When the $\mathrm{V_{In}}^{0}$ defect in ScIr$_{2}$In in P4/mmm, No. 123 (32-atom cell, from the pure elements) is calculated with GGA-PBEsol, the defect formation enthalpy ΔH$_{f}$ is 3.43 eV.